DFT results

* triclinic Mn3Li2SbO8 [P-1]: r2SCAN+U formation enthalpy -2.02 eV/atom
* hexagonal Al3ZnPd2Zr3 [P-62m]: DFT-r2SCAN formation enthalpy -0.62 eV/atom
* rhombohedral In2MnGeO6 [R3]: r2SCAN+U formation enthalpy -1.93 eV/atom
* monoclinic GaAuS2 [Pc]: DFT-r2SCAN formation enthalpy -0.47 eV/atom
* orthorhombic Na5NiO5C [Pmm2]: r2SCAN+U formation enthalpy -1.55 eV/atom
* KSnCl3 [Pnma]: r2SCAN+rVV10 formation enthalpy -1.67 eV/atom
* monoclinic TaNpO4 [P2/c]: r2SCAN+U formation enthalpy -3.44 eV/atom
* trigonal MoNpCrO6 [P-31c]: r2SCAN+U formation enthalpy -2.48 eV/atom
* LiMnO4 [Cmcm]: DFT-r2SCAN formation enthalpy -1.50 eV/atom
* monoclinic Al2CsP5O16 [Pc]: DFT-r2SCAN formation enthalpy -2.63 eV/atom
* rhombohedral Al9Mg2Y [R-3m]: DFT-r2SCAN formation enthalpy -0.12 eV/atom
* Ga7Al3 [P-1]: DFT-r2SCAN formation enthalpy 0.10 eV/atom
* rhombohedral SnIn3Ag3S8 [R-3m]: DFT-r2SCAN formation enthalpy -0.53 eV/atom
* tetragonal AuCeGeH [P4/nmm]: DFT-r2SCAN formation enthalpy -0.68 eV/atom
* LaSnH [Cmcm]: DFT-r2SCAN formation enthalpy -0.83 eV/atom
* tetragonal Au3AgSr2As4 [P-4m2]: DFT-r2SCAN formation enthalpy -0.56 eV/atom
* cubic FeCeBa2O6 [Fm-3m]: r2SCAN+U formation enthalpy -2.81 eV/atom
* tetragonal AlPt2SrSi [I-4m2]: DFT-r2SCAN formation enthalpy -0.99 eV/atom
* monoclinic Pu3Rb2Se6 [C2/m]: r2SCAN+rVV10 formation enthalpy -1.76 eV/atom
* Ba2Cd2Sb3 [C2/m]: r2SCAN+rVV10 formation enthalpy -0.87 eV/atom
* KSb2 [C2/m]: r2SCAN+rVV10 formation enthalpy -0.39 eV/atom
* Ba12Ga3O4 [Im-3]: r2SCAN+rVV10 formation enthalpy -1.34 eV/atom
* C32H16Cl2N8Sn [P-1]: r2SCAN+rVV10 formation enthalpy 0.00 eV/atom
* monoclinic Ta5Ti [P21/m]: DFT-r2SCAN formation enthalpy 0.04 eV/atom
* tetragonal Ga4Au3PtBa2 [P-4m2]: DFT-r2SCAN formation enthalpy -0.68 eV/atom
* monoclinic K2Co3(P2O7)2·2H2O [P21/c]: r2SCAN+U formation enthalpy -2.05 eV/atom
* tetragonal AlMo2V3 [P4/mmm]: DFT-r2SCAN formation enthalpy -0.18 eV/atom
* InGaBr2 [P21/m]: r2SCAN+rVV10 formation enthalpy -0.63 eV/atom
* orthorhombic SrGe2F11 [Ima2]: DFT-r2SCAN formation enthalpy -2.74 eV/atom
* Y3Ni4In4 [Immm]: DFT-r2SCAN formation enthalpy -0.42 eV/atom
* orthorhombic IrTiSi [Pnma]: DFT-r2SCAN formation enthalpy -1.07 eV/atom
* orthorhombic Na3K3N2O8 [Pbcn]: DFT-r2SCAN formation enthalpy -1.17 eV/atom